Calculated properties

Q: What does r2SCAN+U give for AlTiB2O6 (space group P2/c)?
A: The Λ_50 (r2SCAN+U phonon BTE, 300 K) is 30.6 nm, the Γ_4ph/Γ_total of heat-carrying phonons at 300 K (r2SCAN+U, BTE) is 4.1 % and the κ_lat/α_linear (300 K, r2SCAN+U) is 2.70 MW/m.

Q: What does r2SCAN+U give for NiPbNa2O4 (space group C2/c)?
A: The Λ_50 (r2SCAN+U phonon BTE, 300 K) is 30.6 nm and the Γ_4ph/Γ_total of heat-carrying phonons at 300 K (r2SCAN+U, BTE) is 5.6 %.

Task: estimate the r2SCAN+U result for TiLuO3 perovskite.
Answer: Λ_50 (r2SCAN+U phonon BTE, 300 K) 32.6 nm and Γ_4ph/Γ_total of heat-carrying phonons at 300 K (r2SCAN+U, BTE) 8.8 %

Q: What does r2SCAN+U give for MnMgTeO6 (space group P312)?
A: The Λ_50 (r2SCAN+U phonon BTE, 300 K) is 49.7 nm and the Γ_4ph/Γ_total of heat-carrying phonons at 300 K (r2SCAN+U, BTE) is 4.2 %.

Q: What does r2SCAN+U give for Ni5O8 (space group R-3m)?
A: The Λ_50 (r2SCAN+U phonon BTE, 300 K) is 80.3 nm and the Γ_4ph/Γ_total of heat-carrying phonons at 300 K (r2SCAN+U, BTE) is 2.5 %.

Task: estimate the r2SCAN+U result for Al4CoZnO8 (space group F-43m).
Answer: Λ_50 (r2SCAN+U phonon BTE, 300 K) 106.2 nm and Γ_4ph/Γ_total of heat-carrying phonons at 300 K (r2SCAN+U, BTE) 3.0 %

Q: What does r2SCAN+U give for FeMg2SbO6 (space group R3)?
A: The Λ_50 (r2SCAN+U phonon BTE, 300 K) is 69.4 nm and the Γ_4ph/Γ_total of heat-carrying phonons at 300 K (r2SCAN+U, BTE) is 3.0 %.

Q: What does r2SCAN+U give for CuMgS2O8 (space group P21/c)?
A: The Λ_50 (r2SCAN+U phonon BTE, 300 K) is 20.4 nm and the Γ_4ph/Γ_total of heat-carrying phonons at 300 K (r2SCAN+U, BTE) is 16.8 %.

Q: What does r2SCAN+U give for kusachiite (CuBi2O4)?
A: The Λ_50 (r2SCAN+U phonon BTE, 300 K) is 54.8 nm and the Γ_4ph/Γ_total of heat-carrying phonons at 300 K (r2SCAN+U, BTE) is 7.0 %.

Q: What does r2SCAN+U give for VHfO3 (space group Cmcm)?
A: The Λ_50 (r2SCAN+U phonon BTE, 300 K) is 80.4 nm and the Γ_4ph/Γ_total of heat-carrying phonons at 300 K (r2SCAN+U, BTE) is 3.0 %.

Q: What does r2SCAN+U give for Ni9O10 (space group P-1)?
A: The Λ_50 (r2SCAN+U phonon BTE, 300 K) is 59.2 nm and the Γ_4ph/Γ_total of heat-carrying phonons at 300 K (r2SCAN+U, BTE) is 3.0 %.

Q: What does r2SCAN+U give for MnMgF4 (space group P2/c)?
A: The Λ_50 (r2SCAN+U phonon BTE, 300 K) is 19.4 nm and the Γ_4ph/Γ_total of heat-carrying phonons at 300 K (r2SCAN+U, BTE) is 7.9 %.

Q: What does r2SCAN+U give for triclinic perovskite NiBiO3?
A: The Λ_50 (r2SCAN+U phonon BTE, 300 K) is 42.8 nm and the Γ_4ph/Γ_total of heat-carrying phonons at 300 K (r2SCAN+U, BTE) is 6.4 %.

Q: What does r2SCAN+U give for LaCrTeO6 (space group P-31c)?
A: The Λ_50 (r2SCAN+U phonon BTE, 300 K) is 25.2 nm, the Γ_4ph/Γ_total of heat-carrying phonons at 300 K (r2SCAN+U, BTE) is 4.0 % and the Δκ_lat/κ_lat on full isotopic enrichment of every element (r2SCAN+U, 300 K) is 0.7 %.

Q: What does r2SCAN+U give for NiMg30SrO32 (space group P4/mmm)?
A: The Λ_50 (r2SCAN+U phonon BTE, 300 K) is 140.7 nm and the Γ_4ph/Γ_total of heat-carrying phonons at 300 K (r2SCAN+U, BTE) is 3.4 %.

Q: What does r2SCAN+U give for BaCuO4 (space group P-1)?
A: The Λ_50 (r2SCAN+U phonon BTE, 300 K) is 22.7 nm, the Γ_4ph/Γ_total of heat-carrying phonons at 300 K (r2SCAN+U, BTE) is 11.9 % and the r2SCAN+U lattice thermal conductivity at 300 K for a grain size of 50 nm, normalized to the bulk value is 66 %.